| crystal | symmetry | case | functional | remark | work function Φ [eV] |
|---|---|---|---|---|---|
| carbon (C) | - | N on a lattice site in a sheet, substituted fraction x = 1/54 | r2SCAN+D3(BJ) | doubtful | 3.84 |
| Hf2TaNbC4 | P4/mmm | (110)-oriented surface, 4.6 Å thick film | PBE | - | 3.25 |
| AuCu | P-6m2 | (11-20)-oriented surface, 8.6 Å thick film | PBEsol+D3(BJ) | - | 4.59 |
| Ba2InBi | Amm2 | (010)-oriented surface, 10.6 Å thick film | PBE | - | 2.85 |
| Ru2GeSi | P21 | (001)-oriented surface, 4.8 Å thick film | PBE | - | 4.64 |
| KZnBi | P4/nmm | (100)-oriented surface, 9.4 Å thick film | rSCAN | - | 3.10 |
| CuSnO2 | P4mm | sheet, 1L nanosheet | PBE+D3(BJ) | - | 5.09 |
| TaRe | Cmmm | (100)-oriented surface, 7.9 Å thick film | r2SCAN+SOC | - | 4.06 |